Simulation summary

Calculations on 6-atom In cluster on the clean buckled-dimer Si(100)-p(2×2) surface (lowest-energy 3D or upright configuration) with r²SCAN+rVV10 yield a shortest In-In distance within the cluster of 2.92 Å, a shortest distance to a surface Si atom of 2.61 Å, a net Bader charge on the cluster of 1.42 e, a net Hirshfeld spin moment on the cluster of 0.0 μB and an adhesion energy against the free cluster frozen in this shape (positive if bound) of 9.50 eV.
With LAK on r²SCAN geometries, we obtain for an O atom (bonded to 1 In and 2 Ga; 3.55 Å from the defect) at interstitial H (charge +1; as a hydroxyl; nearest metals Ga at 2.4 Å, Ga at 2.5 Å, Ga at 2.9 Å, Ga at 2.9 Å and In at 3.4 Å) in non-crystalline In–Ga–Zn oxide with [In]:[Ga]:[Zn] = 2:3:1 (remark: such values missed their lab check; a learned potential made the glass) a quadrupole coupling C_Q of ¹⁷O of 4.05 MHz.
Calculations on bulk InAs (F-43m) in which Sn substitutes for 6.25% of the As (N_Sn = 1.1×10²¹ cm⁻³) (ordered doping with neutral centers, lattice parameters constrained to undoped r2SCAN+rVV10 values, excluding spin-orbit coupling) with HSE06 on r²SCAN geometries (remark: not checked against measurements) yield a shift of the valence band edge on doping (aligned at the host's cores) of 0.318 eV, a spectral weight kept by the valence band edge of 81 %, a share of the valence band edge on Sn of 15 %, a shift of the conduction band edge on doping (aligned at the host's cores) of 0.195 eV, a spectral weight kept by the conduction band edge of 95 % and a share of the conduction band edge on Sn of 2.8 %.
With r²SCAN+rVV10 on rev-vdW-DF2 geometries, we obtain for an ordered monolayer of the carboxylic acid C13H23F3O2 (R-COOH → RCOO* + ½ H2, R = 12,12,12-trifluorododecyl) on bare Al(111) (4.84 molecules per nm², 1 per cell) (remark: this kind of calculation missed its lab check; such changes were mostly too negative; a thicker slab binds a little more weakly) a change in work function on coating of -0.24 eV.
Calculations on ZrN (zirconium nitride) (No. 225) (pure shear stress on the (001) plane in the [100] direction) with r²SCAN yield a true shear stress (at 1.4% shear strain) of 1.77 GPa, a true shear stress (at 3.5% shear strain) of 4.42 GPa, a true shear stress (at 7% shear strain) of 9.01 GPa, a true shear stress (at 10.5% shear strain) of 13.8 GPa, a true shear stress (at 14% shear strain) of 18.6 GPa and a true shear stress (at 17.5% shear strain) of 23.1 GPa.
With rev-vdW-DF2, we obtain for the band of the antisymmetric C-H stretch of CH3 bonded to Mo and Si (2 modes per cell) at the reacting site before the step F* + SiMe3* → SiMe3F (earlier: SiMe3F dissociates at its bond to F) on bare molybdenum (110) substrate (cell area 1.1 nm²) (remark: such values missed their lab check in r2SCAN+rVV10) a harmonic wavenumber (intensity-weighted mean) of 3015 cm-1.
With HSE, we obtain for gallium on the silicon site near the interface of Si3N4 on polar-face Al0.25Ga0.75N (2.8 Å into the amorphous Si3N4 from interface 2, the N face, (000-1), of Al0.25Ga0.75N against Si3N4, at a site bonded to 4 N) (remark: one site in one model; this method missed its lab check) an isotropic N-14 hyperfine coupling of the atom with the most spin (charge state 0) of 25.2 MHz.
Calculations on an ordered monolayer of the phosphonic acid C11H26NO3P (R-PO(OH)2 → RPO3H* + H*, R = 11-aminoundecyl, H* on a surface anion) on pristine (001) facet of monoclinic-phase WO3 with rev-vdW-DF2 (remark: this kind of calculation missed its lab check; at one density or more, protons moved, so the layer isn't quite the equation's product) yield a packing density with the lowest energy per molecule (out of 1.84 and 3.69) of 1.84 molecules/nm².
Calculations on an H atom (neighbours Ga at 1.58 Å (which has 3 O), In at 2.22 Å (5 O); nearest O at 2.78 and 2.81 Å) at an O vacancy holding two H (charge +2; as one H on metal and a hydroxyl; the missing O was bonded to 2 In and 1 Ga; nearest metals Ga at 1.8 Å, In at 2.3 Å, In at 2.9 Å, In at 3.7 Å and Ga at 3.7 Å) in a-InGaO (In:Ga = 1:1) with r²SCAN (remark: such values missed their lab check, which had only other elements; a learned potential made the glass) yield a quadrupole coupling C_Q of ²H of 0.075 MHz and a field-gradient asymmetry η of 0.15.
With r²SCAN+rVV10, we obtain for the band of the Mo-O stretch of O bonded to La and Mo (one mode per cell) at the reacting site after the step O-H* + MoO2Cl2 → O-MoO2Cl* + HCl on (0001)-oriented hexagonal La2O3 with a hydroxylated surface (OH coverage: 10.0 nm⁻²) (cell area 1.2 nm²) (remark: not checked against measurements; one of several forms of this termination; the product may have lower forms) an infrared intensity (per cell, field normal to the surface) of 35 km/mol.
With RPBE//r²SCAN+rVV10, we obtain for the etch step (*C)SiF3 + HF(g) → *CH + SiF4(g) (HF breaking the last Si-C back bond; once the site has reacted with 2 HF) on 4H-SiC(0001) with a monolayer of H (one on each outermost Si atom) (0.98 nm² surface cell) (remark: r2SCAN+rVV10 missed its lab check on barriers; a higher saddle may lie on the way; may include the relief of strain in an etched pit; on the hexagonally stacked one of this polytype's two terraces; other bonds change too; the saddle covers only a later part of the step; the saddle covers only part of the step) a reverse barrier (from the adsorbed products) of 4.59 eV.
With r²SCAN+rVV10//rev-vdW-DF2, we obtain for the reaction Si3H8* + F* → SiH3SiH2SiH2* + HF* on Si-terminated PtSi(011) (axes b < a < c) precovered with 5.1 F per nm² (surface cell area 1.58 nm²) (remark: the same calculation in rev-vdW-DF2 missed its lab check on clean surfaces' barriers) a reverse activation barrier from the separately adsorbed products of 1.56 eV.